Simulation summary

Within r²SCAN+rVV10 with HSE06 band edges, NbO2(101) (I41/a) covered by CuI(11-20) (P63mc) is found to have a valence offset (film less substrate) of -0.76 eV and a conduction offset (film less substrate) of 0.31 eV.
Within r²SCAN+rVV10 with HSE06 band edges, R-3m CuAlO2(01-12) on P-4m2 InGaP2(100) [zincblende (110)] is found to have a valence offset (film less substrate) of -0.66 eV and a conduction offset (film less substrate) of 1.06 eV.
I41/amd CaCrO4(101) on Pa-3 PtAs2(110) was studied in r²SCAN+rVV10 with HSE06 band edges, where its valence offset (film less substrate) equals -2.81 eV.
Within r²SCAN+rVV10 with HSE06 band edges, ZnGa2Se4(001) (I-4) covered by SrHfO3(101) (Pnma) is found to have a valence offset (film less substrate) of -2.30 eV and a conduction offset (film less substrate) of 1.02 eV.
Within r²SCAN+rVV10 with HSE06 band edges, CdZnTe2(100) (P-4m2) [zincblende (110)] covered by GeO2(110) (P42/mnm) is found to have a valence offset (film less substrate) of -2.73 eV and a conduction offset (film less substrate) of -0.51 eV.
Within r²SCAN+rVV10 with HSE06 band edges, CaPtO3(010) (Cmcm) covered by SiB3(110) (Imma) is found to have a valence offset (film less substrate) of 0.94 eV and a conduction offset (film less substrate) of 0.02 eV.
Within r²SCAN+rVV10 with HSE06 band edges, MgTi2O5(001) (Cmcm) covered by TiNiSn(110) (F-43m) is found to have a valence offset (film less substrate) of 3.56 eV and a conduction offset (film less substrate) of -0.29 eV.
CdSnAs2(101) (I-42d) covered by ZnSnSb2(101) (I-42d), lattice match 2 was studied in r²SCAN+rVV10 with HSE06 band edges (remark: not checked against measurements), where its valence offset (film less substrate) equals 0.52 eV and its conduction offset (film less substrate) equals 0.69 eV.